First-principles data

## low-density a-InGaZnO4 (ρ = 4.75 g/cm³), O atom (bonded to 2 Ga and 1 Zn at 1.85 to 1.91 Å), non-defective cell, melt-quench realization 2
HSE06 on r2SCAN geometries results
remark: such values missed their lab check; a learned potential made the glass
NQCC C_Q for ¹⁷O: 5.68 MHz